Crystal  Symmetry  System  Method  Result  experimental value
cobalt nickel silicide (CoNi3Si8)  Pm-3m  (111) in-plane biaxial strain of -0.5%  PBE  a-axis lattice constant 5.395 angstrom; calculated density 4.862 g/cc; mean nearest-neighbour distance 2.323 angstrom; shortest Ni–neighbor distance in the first coordination shell 2.340 angstrom; d_max from Ni to its first coordination shell 2.349 angstrom; ε_⊥ (normal to the (111) plane) 0.307 %  -
vanadium niobium carbide (VNbC2)  P-6m2  (0001) in-plane biaxial strain of -2%  PBEsol  a-axis lattice constant 2.967 angstrom; unit-cell parameter c 5.073 angstrom; calculated density 7.208 g/cc; mean nearest-neighbour distance 2.102 angstrom; shortest V–neighbor distance in the first coordination shell 2.071 angstrom; d_max from V to its first coordination shell 2.071 angstrom  -
zinc indium sulfide (ZnIn2S4)  P63mc  -  PBE+D3(BJ)  a-axis lattice constant 3.883 angstrom; unit-cell parameter c 24.35 angstrom; calculated density 4.420 g/cc; mean nearest-neighbour distance 2.445 angstrom; shortest S–neighbor distance in the first coordination shell 2.306 angstrom; d_max from S to its first coordination shell 2.712 angstrom  a = 3.85, c = 24.68 Å (polytype IIb, 300 K); ZnIn2S4 (layered hexagonal): density = 4.38 g/cm³
defect chalcopyrite CdAl2Te4  I-4  +1.5% biaxial strain in the (001) plane  LDA  a-axis lattice constant 6.133 angstrom; unit-cell parameter c 11.49 angstrom; calculated density 5.201 g/cc; mean nearest-neighbour distance 2.640 angstrom; shortest Al–neighbor distance in the first coordination shell 2.616 angstrom; d_max from Al to its first coordination shell 2.619 angstrom  unstrained CdAl2Te4 (defect chalcopyrite, I-4): a = 6.011, c = 12.21 Å (298 K, structure uncertain), density = 5.1 g/cm³ (structure assignment uncertain)